With PBEsol, we obtain for a single Co adatom on monolayer h-BN (without surface reaction) (remark: the same calculation in r2SCAN+rVV10 missed its lab check) an adatom adsorption energy vs. free atom, sign chosen so that positive means bound of 0.90 eV.
Calculations on the gas-phase reaction CH3C(CH3)C(CH3)CH3 → dmbd + H2 (dmbd: 2,3-dimethylbutadiene) with rev-vdW-DF2//PBE0-D3(BJ) (remark: not checked against measurements) yield a molar enthalpy of reaction at 298 K of 102.1 kJ mol⁻¹.
Calculations on a Ta interstitial defect in zinc blende boron phosphide with G0W0@r2SCAN + r2SCAN relaxation energies (remark: a lower state may be missing; spin-orbit coupling matters here, and is left out; less sure for a partly filled d or f shell; not converged with the cell's size; not checked against measurements) yield a transition level ε(+/0) measured from the VBM of 1.20 eV and a transition level ε(0/−) measured from the VBM of 1.73 eV.
Calculations on the HF/Si(100) adsorption system, bare p(2×2) substrate with buckled dimers (molecular adsorption, coverage 0.85 nm⁻²) with ωB97M-V//r2SCAN+rVV10 (remark: the same calculation in r2SCAN+rVV10 missed its lab check; at best metastable, as a reacted form is lower in r2SCAN+rVV10) yield an adsorption energy (negative if bound) of -0.39 eV.
With r2SCAN-D4//ωB97X-D3(BJ), we obtain for the gas-phase reaction Ru(C2H5)Cp(CO)2 + SiF(OSiH3)3 → RuCpF(CO)2 + Si(OSiH3)3(CH2CH3) (second reactant: a molecular model of a fluoride; surface modeled: silica) (remark: not checked against measurements; part of the path wasn't followed, so the barrier may be higher) an enthalpic barrier at 298 K from infinitely separated reactants along the singlet reaction path of 196.3 kJ mol⁻¹.
Calculations on the etch step (*O)2SiF2 + HF(g) → (*O)SiF3 + *OH (HF breaking the Si-O back bond) on a-SiO2 with F at an areal density of 4.1 × 10¹⁴ cm⁻² (attack on the 1.61 Å bond of the Si with pre-reaction bonds to F (1.56, 1.58 Å) and O (1.60, 1.61 Å), in a cell of 1.45 nm²) with HSE06-D3(BJ)//r2SCAN+rVV10 with a CCSD(T) cluster correction (remark: r2SCAN+rVV10 missed its lab check on barriers; one patch of a glass that a learned potential made; one site of one small amorphous model; the surface is metastable, as it has a lower form) yield an activation energy E_a with respect to the adsorbed reactant state of 1.18 eV, a TS energy relative to isolated reactants of 0.97 eV, an energy barrier for the reverse reaction of 1.28 eV and an overall activation barrier ΔE‡ (largest uphill difference between any state and a subsequent one) of 1.18 eV.
Calculations on substitutional Ag in α-cobalt with RPBE (remark: this method missed its lab check) yield a formation energy relative to the unstrained crystal at -1.5% hydrostatic volume strain of 134 meV, a formation energy relative to the unstrained crystal at +1.5% hydrostatic volume strain of -129 meV, a change in defect formation energy at -2% biaxial strain in the (001) plane of 271 meV, a change in defect formation energy at +2% biaxial strain in the (001) plane of -256 meV, a strain-induced shift in formation energy, uniaxial stress along [100], ε = -1% of 37 meV and a strain-induced shift in formation energy, uniaxial stress along [100], ε = +1% of -36 meV.
With ωB97M-V/C-PCM//B3LYP-D4, we obtain for the aqueous cleavage of the Si-Si bond of SiH(NH2)2-SiH3 (a cluster model of silicon-rich nitride) by HF2⁻ (3 additional explicit water molecules, 1 M etchant, associative mechanism) (remark: this method missed its lab check; the change with temperature is unreliable; probably overstates the barrier, as another protonated group would leave first) a log10 k (Eyring, per bond, k in s⁻¹, 80 °C, 1 M etchant) of 4.1.
With PBEsol + Landauer transport, we obtain for the N-doped bcc Mo Σ75 (3 -4 0)/(2 -11 10) 52.2° asymmetric GB (putative ground state, 1.34 solutes/nm²) (remark: the same calculation in r2SCAN missed its lab check on pure metals' clean boundaries) a segregation-induced change in GB specific resistance of 0.059 fΩ m², a RA of 0.965 fΩ m², a ⟨R⟩ for electrons impinging from the (3 -4 0) grain of 54.3 %, a ⟨R⟩ for electrons impinging from the (2 -11 10) grain of 53.6 % and a specific Landauer conductance (per unit area) of 0.5595 ×10¹⁵ S/m².
With r2SCAN, we obtain for an O atom (bonded to 2 Ga and 1 Zn; 2.90 Å from the defect) at interstitial H (charge -1; as H on metal; nearest metals Zn at 1.6 Å, In at 2.0 Å, Ga at 2.9 Å, Ga at 3.1 Å and In at 3.3 Å) in a-InGaZnO4 at a low density of 5.24 g/cm³ (remark: not checked against measurements; a learned potential made the glass; usually not the lowest form at this charge; without the cell's charged background, about 0.2 eV higher per unit of positive charge; with the core hole its sign may differ) an initial-state O 1s binding energy relative to the average for oxygen in the defect-free film of -0.35 eV and an initial-state O 1s core-level binding energy shift relative to the same atom in the defect-free structure of -0.16 eV.
Calculations on the asymmetric 33.6° grain boundary (-2 -13 5)/(-3 -3 2) (Σ33) in CsCl-type NiAl with r2SCAN + Landauer transport (remark: this method missed its lab check on pure metals' clean boundaries) yield a RA of 0.911 fΩ m², a ⟨R⟩ for electrons impinging from the (-2 -13 5) grain of 47.3 %, a ⟨R⟩ for electrons impinging from the (-3 -3 2) grain of 50.0 % and a specific Landauer conductance (per unit area) of 0.5339 ×10¹⁵ S/m².
With r2SCAN, we obtain for Mo on Si's site in a stack of amorphous SiO2 between Mo(110) electrodes with 1.8 more O per nm² (9.1 Å from the electrode's outer plane at interface 1, in the amorphous SiO2, at a site bonded to 4 O, 8.9×10¹³ per cm²) (remark: one site in one model; includes a wider rearrangement of the stack; not checked against measurements) a formation energy at the electrode's Fermi level (against bcc Mo and Si) of 5.18 eV.
Calculations on Ba-doped antipolar orthorhombic Pbca HfO2 with 3.12% Ba on the cation sites and 1.56% charge-compensating O vacancies on the O sites (epitaxial constraint: polar phase (111), biaxial strain +1%, orientation of lowest energy for this phase, 1 SQS, Hf31BaO63) with r2SCAN+rVV10 yield a cell volume divided by the number of cation sites of 33.80 Å³ and an average in-plane stress (positive = tensile, negative = compressive) of 4.7 GPa.
With PBEsol, we obtain for C15 Pd2Ca (crystal structure from r2SCAN) a ρ₀λ product (constant mean free path approximation) of 13.8 ×10⁻¹⁶ Ω m².
Calculations on gaseous Rh(Me-amd)(CO)⁻ (doublet, anion of: carbonyl(N,N'-dimethylacetamidinato)rhodium) with ωB97X-D3(BJ) yield a ZPVE of 3.743 eV.
With DD-RSH-CAM, we obtain for a substitutional Pd impurity at the In site in InP (indium phosphide) a distance between Pd and its nearest neighbor P in the -2 charge state of 2.36 Å and a palladium displacement from the lattice site in the -2 charge state of 0.01 Å.
With PBEsol, we obtain for the Σ13 (320)[001] symmetric tilt grain boundary in CsCl-type RhAl (remark: not checked against measurements) a grain boundary energy of 1.630 J m⁻².
Calculations on the gas-phase dissociative electron attachment e⁻ + LaMe → La⁻ + CH3 with CCSD(T)//ωB97X-D3(BJ) (remark: not checked against measurements; an atom's spin-orbit lowering may be too small) yield a thermodynamic threshold energy at 0 K of 2.26 eV.
Calculations on a substitutional Ni impurity at the Cu site in Cu2O (cuprous oxide) (Pn-3m, No. 224) with HSE06 (remark: this method missed its lab check on levels) yield a zero-phonon line energy E_ZPL for capture of an electron by the defect with charge +1 of 1.73 eV, a Franck–Condon shift for electron capture at charge +1 of 0.08 eV, a vertical emission energy for radiative electron capture by the +1 state of 1.65 eV and an emission FWHM at 300 K for electron capture in charge state +1 of 0.16 eV.
Calculations on the reaction MeSH → CH3S* + H* (MeSH = methanethiol) on clean Ru(0001) (A = 1.01 nm² per cell) with rev-vdW-DF2//r2SCAN+rVV10 (remark: not checked against measurements) yield a reaction energy to the adsorbed products, relative to the separated reactants of -2.89 eV.
With HSE06 (partly with r2SCAN force constants) + T-matrix and Boltzmann transport, we obtain for a Fe interstitial defect in monoclinic hafnium oxide (q = +3, S = 3/2, n_def = 1×10²⁰ cm⁻³, without phonon–carrier scattering, orientational average) (remark: the same calculation in r2SCAN missed its lab check on dopants that give free carriers; the defect's scattering is probably a little low; leaves out scattering by the defect's spin or reorientation; the host's anharmonic force constants fit less well than usual) a k_L (T = 300 K, boundary scattering length 20 nm) of 4.47 W/m·K, a k_L (T = 300 K, boundary scattering length 100 nm) of 6.61 W/m·K and a k_L (T = 300 K, boundary scattering length 1000 nm) of 9.11 W/m·K.
Calculations on the gas-phase reaction AlCl2Br → AlCl2 + Br with a collision-limit estimate on ωB97M-V//PBE0-D3(BJ) (remark: not checked against measurements) yield a common logarithm of an upper bound on the high-pressure-limit rate constant in s⁻¹ at 200 °C of -28.6, a common logarithm of an upper bound on the high-pressure-limit rate constant in s⁻¹ at 300 °C of -20.8 and a common logarithm of an upper bound on the high-pressure-limit rate constant in s⁻¹ at 400 °C of -15.2.
With HSE06, we obtain for a single N-for-O substitution in an amorphous oxide with cation composition In:Ga:Zn = 2:3:1 (Fermi level at the conduction band edge, reference states ½N2 and ½O2, oxygen site with original nearest neighbors Ga (1.98 Å) and In (2.14, 2.20, 2.28 Å)) (remark: a learned potential made the glass; not checked against measurements, and a related check on crystals missed; a single hole may be bound too weakly; one site in one model) a formation energy of the defect in the 0 charge state of 5.03 eV.
With r2SCAN, we obtain for Hf0.5Zr0.5O2:Ce (9.38 cat%) in the monoclinic P21/c phase (zero external stress, random alloy modelled by one Zr15Hf14Ce3O64 SQS) (remark: not checked against measurements) a mean electronic dielectric constant of 4.88.
With transition-state theory on optB88-vdW//r2SCAN+rVV10, we obtain for the reaction Hf(NMe2)4 → C8H23HfN4* + H* (by C-H scission, on the surface's metal atoms; Hf(NMe2)4 = tetrakis(dimethylamido)hafnium) at a full inhibitor layer of butanethiol (bound by BuSH → C4H9S* + ½ H2; 5.6 per nm²), less one molecule per cell, on pristine TiN(100) (A = 1.78 nm², P = 10 Pa) (remark: not checked against measurements; from a constrained structure, not a true saddle; its electronic state is in doubt; the reference layer relaxed to a lower form; with estimated vibrations) a log10 of the surface reaction rate constant relative to the adsorbed state, k in s⁻¹, T = 250 °C of -24.0.
With HSE06 ΔSCF on r2SCAN geometries, we obtain for a substitutional N impurity at the Si site in zinc blende SiGe (an ordered alloy, charge -1, atom: Ge with 3 Si at 2.39 to 2.40 Å and 1 N at 3.05 Å, 3.1 Å from the defect) (remark: such values missed their lab check; metastable, as the same atoms form a lower defect; one k-point can split like atoms by about 0.3 eV) a Ge 2p core-level binding energy shift from the defect-free crystal of -1.27 eV.
Calculations on an O atom (bonded to 1 In and 2 Ga at 1.80 to 2.14 Å) in amorphous indium gallium zinc oxide with an atomic ratio of In:Ga:Zn = 1:4:1 (defect-free quenched configuration #1) with r2SCAN (remark: such values missed their lab check; a learned potential made the glass) yield a ¹⁷O NMR quadrupolar coupling parameter C_Q of 5.47 MHz and an EFG asymmetry parameter η of 0.69.
Calculations on a substitutional Ge impurity at the Ca site in CaF2 (calcium fluoride) (Fm-3m, No. 225) with G0W0@r2SCAN + r2SCAN relaxation energies (remark: a charge may not be stable; an unsure finite-size correction; the host's gap may be too narrow; not converged with the cell's size; not checked against measurements) yield a transition level ε(3−/4−) measured from the VBM of 10.91 eV.
With harmonic transition-state theory on RPBE//rev-vdW-DF2, we obtain for the reaction Ir(Cp)* + O* → Ir* + cyclo[CH(O)CHCHCHCH]* on Ir(111) (remark: the saddle is only one stage's, and another may be higher; a much lower path may exist; DFT didn't follow the whole path) a log10 of the forward rate constant in site⁻¹ s⁻¹ at 200 °C and unit coverages of -22.7, a log10 of the forward rate constant in site⁻¹ s⁻¹ at 300 °C and unit coverages of -16.9, a log10 of the forward rate constant in site⁻¹ s⁻¹ at 400 °C and unit coverages of -12.8 and a base-10 logarithm of the per-site reverse rate constant in s⁻¹ at 300 °C and unit coverages of -0.3.
Calculations on Ti segregated at the Σ5 (310)[001] symmetric tilt grain boundary in fcc Rh (one impurity atom per 0.91 nm²) with r2SCAN (remark: not checked against measurements) yield a surface segregation energy from a substitutional site in bulk Rh, solute at its most stable site on either fracture surface (negative if bound) of -0.34 eV.
Calculations on Sc7Cl12 (R-3, No. 148) with r2SCAN+rVV10//rev-vdW-DF2 (remark: has imaginary modes; open d shells are described poorly without a U; only collinear orders in a small cell were searched) yield a net magnetic moment per f.u. of 5 μB and a largest atomic magnetic moment of 0.78 μB.
With HSE06, we obtain for a substitutional F impurity at the O site in α-alumina (charge 0, spin 1/2, about C2 symmetry, nucleus: O with 4 Al at 1.86 to 1.99 Å, 1.89 Å from the atom with the most spin, mean of 2 alike) (remark: this charge is never the stable one) an isotropic part of the ¹⁷O hyperfine tensor of -41.1 MHz, an axial component of the ¹⁷O hyperfine tensor, (A∥ − A_iso)/2 of -1.97 MHz, a ¹⁷O quadrupolar coupling constant C_Q of 2.39 MHz, an EFG asymmetry parameter η of 0.57, a ∫(ρ↑ − ρ↓) dV over the atom's Voronoi cell of 0.019 electrons and a s-projected spin magnetization within the atom's PAW sphere of 0.004 electrons.